First-principles data

Within ωB97M-V//ωB97X-D3(BJ), the gas-phase dissociative electron attachment e⁻ + ZrCl2(OEt) → ZrCl2⁻ + OEt (remark: not checked against measurements; a structure keeps a stray imaginary mode) is found to have a thermochemical onset at 0 K of 3.67 eV.
A hydrogen–titanium defect pair ($\mathrm{H_{i}}$–$\mathrm{Ti_{Hf}}$) in monoclinic hafnium oxide (No. 14) (lowest-energy configuration for each charge state) was studied in HSE06 (remark: the pair may not be bound; the supercell may bias an open shell's anisotropy; not checked against measurements), where its ΔE$_{f}$ (q = -2, E$_{F}$ = E$_{VBM}$) at a hydrostatic volume change ΔV/V$_{0}$ = -1.5% equals 63 meV, its ΔE$_{f}$ (q = -2, E$_{F}$ = E$_{VBM}$) at a hydrostatic volume change ΔV/V$_{0}$ = +1.5% equals -23 meV, its formation energy at +2% (001) biaxial strain relative to the unstrained crystal, charge state -2, Fermi level at the valence band maximum equals -164 meV, its ΔE^f (q = -2, E$_{F}$ = E$_{v}$, σ ∥ [100], ε = -1%) equals 107 meV and its ΔE^f (q = -2, E$_{F}$ = E$_{v}$, σ ∥ [100], ε = +1%) equals -100 meV.
V_O defect in amorphous Ga-Zn oxide, Ga/Zn = 1/2 (sample mean, E$_{F}$ at the conduction-band edge, referenced to ½O$_{2}$) was studied in HSE06 (relaxed in HSE06) (remark: a learned potential made the glass; not checked against measurements), where its min. E$_{f}$ over sites (charge state +2) equals 3.13 eV and its min. E$_{f}$ over sites (charge state 0) equals 2.82 eV.
Within ωB97X-D3(BJ), gaseous ZrOI⁻ (singlet, anion of: iodooxozirconium) is found to have a d(Zr–O) of 1.748 Å, a d(Zr–I) of 2.791 Å and an I–Zr–O angle of 114 deg.
Within LDA, wurtzite GaN with Zn on 4.17% of the cation sites and Ti on 4.17% of the cation sites (stress-free, one quasi-random Ga44Zn2Ti2N48 cell, uniform polarization reversal through the layered hexagonal structure) (remark: not checked against measurements) is found to have a transition-state energy for polarization switching, relative to the initial polar state of 430.1 meV per formula unit, an E$_{reversed}$ − E$_{initial}$ (dopants fixed in place) of 0.7 meV per formula unit and a spontaneous polarization P$_{s}$ (half the switched charge along c) of 135.7 μC cm⁻².
Within harmonic transition-state theory on RPBE//rev-vdW-DF2, the TiSi(210) surface reaction SiCl$_{2}$N(CH$_{3}$)$_{2}$* → SiClN(CH$_{3}$)$_{2}$* + Cl* (Si-terminated slab, cell edges b < c < a) is found to have a decadic logarithm of the forward rate coefficient in s⁻¹ at 200 °C of 12.4, a decadic logarithm of the forward rate coefficient in s⁻¹ at 300 °C of 12.5, a decadic logarithm of the forward rate coefficient in s⁻¹ at 400 °C of 12.5 and a 300 °C reverse rate constant per site at unit coverages, log10(k/s⁻¹) of 9.1.
Within r²SCAN, an O atom (of a hydroxyl; neighbours Zn at 2.04 Å (which has 4 O), In at 2.19 Å (6 O), In at 2.33 Å (5 O); H at 0.986 Å; 0.99 Å from the defect) at interstitial H (charge -1; as a hydroxyl; nearest metals Zn at 2.5 Å, In at 2.7 Å, Ga at 2.8 Å, In at 2.8 Å and In at 3.0 Å) in a-InGaZnO (In:Ga:Zn = 1:3:2) (remark: such values missed their lab check; a learned potential made the glass; metals trap two of the electrons, and in HSE06 such forms are almost never as stable as charge +1; includes a lasting rearrangement of the glass) is found to have a C_Q(¹⁷O) of -5.45 MHz and an electric field gradient asymmetry parameter of 0.15.
Within ωB97M-V//r²SCAN+rVV10, CF$_{2}$ on a Si(100)-(2×1) slab whose dimers each hold one OH and one H, with all OH on the same side of the row (coverage 0.85 per nm², reacted: CHF2 (with H from the surface, on O)) (remark: not checked against measurements; other products may be lower) is found to have an energy of reactive adsorption from the gas phase, negative for exothermic adsorption of -2.64 eV.